Within DFT (LDA), Bi_Te (next to 3 Mo) in WMoS2Te2 (space group P3m1) (1 of 8 replaced) (remark: doubtful: it includes the strain energy of another functional's geometry) is found to have a substitutional energy of 1.20 eV.
Within PBE+rVV10L, Pb_Cu (site 1 of 2) in Cu2InGaSe4 (space group I-4) (1 of 8 replaced) (remark: doubtful: it includes the strain energy of another functional's geometry) is found to have a substitutional energy of 1.31 eV.
Te substituting for Se in Na4Au2CSe (space group Amm2) (1 in 4) was studied in DFT-PBEsol, where its substitutional energy equals 0.51 eV.
P_Se in Mg4SSeTe2 (space group Pm) (1 of 4 replaced) was studied in MACE-MPA-0 (machine-learned potential), where its substitutional energy equals 1.69 eV.
N_C in Si2CGe (space group P6_3mc) (1 of 8 replaced) was studied in PBE+D3 (remark: doubtful: it includes the strain energy of another functional's geometry), where its substitutional energy equals -0.13 eV.
P substituting for Ge (site 5 of 9) in Ge3Si (space group P3m1) (1 in 27) was studied in PET-MAD-S 1.6 (machine-learned potential), where its substitutional energy equals 0.33 eV.
Within MACE-MPA-0+D3(BJ) (machine-learned potential), Sb_Se in Mo2S3Se (space group P-3m1) (1 of 6 replaced) is found to have a substitutional energy of 1.47 eV.
I_Se (next to 3 Mo) in SnMoSe4 (space group P-6m2) (1 of 16 replaced) was studied in PBE+D3(BJ), where its substitutional energy equals 0.52 eV.
Within RPBE, In_Si in B27 TiSi (1 of 16 replaced) (remark: doubtful: it includes the strain energy of another functional's geometry) is found to have a substitutional energy of 2.44 eV.
Ge_P (next to 4 Nb and 2 Ta) in TaNbP2 (space group Imm2) (+0.5% (010) epitaxial strain ({100} in tetragonal indexing), dopant fraction 1/18) was studied in DFT-PBEsol (remark: doubtful: it includes the strain energy of another functional's geometry), where its substitutional energy equals 1.75 eV.
Bi_Pb in Ca2Au2Pb (space group P4/mbm) (1 of 6 replaced) was studied in MACE-MPA-0 (machine-learned potential), where its substitutional energy equals -0.30 eV.
Within r2SCAN+D3(BJ)-ATM, Al_Zn in Mg2Zn2SiGeS8 (space group C2/m) (1 of 4 replaced) (remark: doubtful: it includes the strain energy of another functional's geometry) is found to have a substitutional energy of -1.63 eV.